First-principles data

Task: estimate the DD-RSH-CAM with spin-orbit coupling result for NH4In4I5 (space group Cmm2, #35).
Answer: offset of the lowest direct gap above the band gap calculated with DD-RSH-CAM 0.15 eV

Task: estimate the linear response in r²SCAN result for Mg2Nb3AlB12 (space group P6/mmm, #191) (spin-orbit: if heavy).
Answer: EPC constant λ 0.45

Q: What does r²SCAN+rVV10 give for a (110)-oriented surface of AgSn2Sb3 (space group Cc, #9)?
A: The surface formation energy is 0.6 J m⁻².

Q: What does r²SCAN+rVV10 give for Cs2Ba2SbP (space group Cmm2, #35)?
A: The density ρ is 4.12 g/cm3, the energy above the convex hull of competing phases is 61 meV per atom and the cohesive energy of the solid is 2.97 eV/atom.